Compound & Space group & System & Method & Remark & Result \\
\hline
GaInSe2Te monolayer of the α-In2Se3 structure type, stacked Se-Ga-Te-In-Se upward from the bottom & - & the polar form is the one with its fourfold metal below, in a form that is polar, but stacked as AbBaC, on its own relaxed lattice & r²SCAN+rVV10 & not checked against measurements; rough, as the gap is nearly or fully closed; the gap closes away from the polar form, so it's sensitive to the k-mesh & energy relative to the polar form -3.69 meV per 5-atom cell \\
titanium trialuminide & I4/mmm, No. 139 & freestanding 1.06-nm-diameter nanowire oriented along the [001] direction, D022 structure, 48 atoms per repeat, as Al36Ti12 & RPBE on rescaled r²SCAN geometries & partly reconstructed from the ideal cut; functionals differ widely on its moments & maximum atomic magnetic moment 0.63 μB; minimum local magnetic moment (negative if antiparallel to the largest) -0.07 μB; summed site magnetic moments Σm_i per 48-atom cell 2.69 μB \\
the gas-phase dissociative ionization e⁻ + ZrCl4(NCMe) → ZrCl3(NCMe) + Cl⁺ + 2 e⁻ & - & NCMe: acetonitrile & CCSD(T)//ωB97X-D3(BJ) & not checked against measurements & thermochemical threshold Eth(0 K) 17.46 eV \\
alpha-Al2O3 & R-3c & C on Al's site next to La on Al's site, charge 0, C1 symmetry, local vibrational mode: the highest of 3 & r2SCAN & its lab check passed, but had no case like this & ¹²C→¹³C isotope shift of the harmonic frequency for the defect's C atom -34.9 cm⁻¹; harmonic wavenumber shift Δν for ¹⁸O-for-¹⁶O substitution at one oxygen atom 1.33 Å from the defect's carbon -13.4 cm⁻¹ \\